Within MS-PBEl, YScIn2N4 (P4/mmm) (+2.4% biaxial strain in the (001) plane) is found to have a strain energy of 11.94 meV atom⁻¹ and a mean in-plane stress σ_∥ (positive = tensile) of 6.460 GPa. ScCu4In (F-43m, No. 216) (ε = +2.4% along [001], all other strain components zero) was studied in PET-OMat-S (machine-learned potential), where its strain energy equals 4.055 meV atom⁻¹ and its uniaxial stress (tension positive) equals 3.544 GPa. Within DFT-PBEsol, PbO (Imm2, No. 44) (-0.8% (001) biaxial strain) is found to have a strain energy of 0.607 meV atom⁻¹ and a mean in-plane stress σ_∥ (positive = tensile) of -0.635 GPa. NbPt2 (Immm) (+1.6% biaxial strain in the (001) plane) was studied in PET-MAD-S 1.6 (machine-learned potential), where its strain energy equals 9.078 meV atom⁻¹ and its mean in-plane stress σ_∥ (positive = tensile) equals 5.550 GPa. β-SeO2 (Pmc21, No. 26) (+1.6% biaxial strain in (001), no Poisson relaxation) was studied in optB88-vdW, where its strain energy equals 1.525 meV atom⁻¹ and its mean in-plane stress σ_∥ (positive = tensile) equals 1.362 GPa. Within PET-OMat-S (machine-learned potential), FeGa2Te4 (P-42m, No. 111) (-1.2% uniaxial deformation along [001]) (remark: not the ground state) is found to have a strain energy of 0.311 meV atom⁻¹ and a uniaxial stress (tension positive) of -0.269 GPa. 4H-Ge (P63/mmc) (+3.6% biaxial strain in the (11-20) plane) was studied in optPBE-vdW, where its strain energy equals 23.87 meV atom⁻¹ and its mean in-plane stress σ_∥ (positive = tensile) equals 3.937 GPa. Within DFT-PBEsol, BaCa2P2 (P-3m1) (+3% uniaxial strain along [11-20], other dimensions held) is found to have a strain energy of 5.970 meV atom⁻¹ and a uniaxial stress (tension positive) of 2.099 GPa. orthorhombic Sb2Se3 (-2% uniaxial deformation along [001]) was studied in MACE-MPA-0+D3(BJ) (machine-learned potential), where its strain energy equals 1.223 meV atom⁻¹ and its uniaxial stress (tension positive) equals -0.722 GPa. Na2LiRhCl6 (R3, No. 146) (ε = +1.6% along [0001], all other strain components zero) was studied in MACE-MPA-0 (machine-learned potential), where its strain energy equals 0.540 meV atom⁻¹ and its uniaxial stress (tension positive) equals 0.404 GPa. Within DFT (LDA), Ca3AlO (Pm-3m) (+1% uniaxial strain along [110]) (remark: doubtful: the k-mesh, or the interpolation on it, may be too coarse) is found to have a strain energy of 0.606 meV atom⁻¹ and a uniaxial stress (tension positive) of 0.869 GPa. Within PET-OMat-S (machine-learned potential), alpha-Co (P63/mmc, No. 194) (+4.5% [1-100]/[0001] shear strain) is found to have a strain energy of 5.414 meV atom⁻¹ and a tangential stress of 3.524 GPa. ScInAl2N4 (P2/m) (+2% biaxial strain in the (001) plane) was studied in MACE-MPA-0 (machine-learned potential), where its strain energy equals 12.30 meV atom⁻¹ and its mean in-plane stress σ_∥ (positive = tensile) equals 9.173 GPa. rock-salt CdS (Fm-3m) (+4.5% uniaxial strain along [001]) was studied in DFT-PBEsol, where its strain energy equals 11.71 meV atom⁻¹ and its uniaxial stress (tension positive) equals 3.956 GPa. Within SOGGA, delafossite AgInO2 (R-3m) (-1% uniaxial strain along [11-20]) is found to have a strain energy of 0.704 meV atom⁻¹ and a uniaxial stress (tension positive) of -1.323 GPa. ZrSn2S3Se3 (P3m1, No. 156) (-0.5% (0001) biaxial strain) was studied in r2SCAN+D3(BJ), where its strain energy equals 0.581 meV atom⁻¹ and its mean in-plane stress σ_∥ (positive = tensile) equals -0.766 GPa. Within DFT-PBEsol, CsLaTe2 (R3m) (-1.2% uniaxial strain along [11-20]) is found to have a strain energy of 0.702 meV atom⁻¹ and a uniaxial stress (tension positive) of -0.385 GPa. 2H-ScCuO2 (P63/mmc, No. 194) (+1.12% [0001]/[11-20] shear strain) was studied in DFT-r2SCAN, where its strain energy equals 0.110 meV atom⁻¹ and its tangential stress equals 0.229 GPa. SnGe5C2 (R3m, No. 160) (+1.5% (0001) biaxial strain) was studied in PET-OMAD-S (machine-learned potential), where its strain energy equals 4.143 meV atom⁻¹ and its mean in-plane stress σ_∥ (positive = tensile) equals 2.276 GPa. InGaS2Se (Cm, No. 8) (+0.75% (001) biaxial strain) was studied in DFT-r2SCAN, where its strain energy equals 0.565 meV atom⁻¹ and its mean in-plane stress σ_∥ (positive = tensile) equals 0.472 GPa. HgZnSn2Sb4 (I-4, No. 82) (+3% [110]/[001] shear strain) was studied in PET-OMat-S (machine-learned potential), where its strain energy equals 2.237 meV atom⁻¹ and its tangential stress equals 0.715 GPa. HfSnPtSe6 (R3, No. 146) (+1.2% (0001) biaxial strain) was studied in PET-OMat-S+D3(BJ) (machine-learned potential), where its strain energy equals 2.276 meV atom⁻¹ and its mean in-plane stress σ_∥ (positive = tensile) equals 1.260 GPa. zincblende MgSe (+2.25% (111) biaxial strain) was studied in DFT-PBEsol, where its strain energy equals 6.583 meV atom⁻¹ and its mean in-plane stress σ_∥ (positive = tensile) equals 1.792 GPa. Within HSE12s, Cu2SnTe3 (Imm2) (+0.8% biaxial strain in the (001) plane) is found to have a strain energy of 0.704 meV atom⁻¹ and a mean in-plane stress σ_∥ (positive = tensile) of 0.482 GPa. Within DFT (LDA), hexagonal ZnTe (P63mc, No. 186) (+3% uniaxial deformation along [0001]) is found to have a strain energy of 6.723 meV atom⁻¹ and a uniaxial stress (tension positive) of 2.871 GPa. Within r2SCAN+D4, zinc-blende GaSb (F-43m) (+3% biaxial strain in the (110) plane) is found to have a strain energy of 18.55 meV atom⁻¹ and a mean in-plane stress σ_∥ (positive = tensile) of 3.285 GPa. HfTiSi2O8 (C222, No. 21) (ε = -2.25% along [010], all other strain components zero) was studied in DFT-r2SCAN, where its strain energy equals 5.613 meV atom⁻¹ and its uniaxial stress (tension positive) equals -7.598 GPa. Within SevenNet-0 (machine-learned potential), monoclinic Ga2S3 (+2.4% (001) biaxial strain) is found to have a strain energy of 3.567 meV atom⁻¹ and a mean in-plane stress σ_∥ (positive = tensile) of 0.963 GPa. Within PET-MAD-S 1.6 (machine-learned potential), SrHgIn2Ge (I4mm) (-2.4% biaxial strain in the (110) plane, other dimensions held) is found to have a strain energy of 10.62 meV atom⁻¹ and a mean in-plane stress σ_∥ (positive = tensile) of -2.911 GPa. zincblende CdSe (ε = +3% along [110], all other strain components zero) was studied in DFT (LDA), where its strain energy equals 6.305 meV atom⁻¹ and its uniaxial stress (tension positive) equals 2.385 GPa. In6NP4As (R3, No. 146) (+1% (0001) biaxial strain) was studied in GFN1-xTB (tight binding), where its strain energy equals 1.776 meV atom⁻¹ and its mean in-plane stress σ_∥ (positive = tensile) equals 1.130 GPa. Within MEAM (force field), AlN (F-43m) (+1.5% uniaxial strain along [111], other dimensions held) is found to have a strain energy of 2.641 meV atom⁻¹ and a uniaxial stress (tension positive) of 5.369 GPa.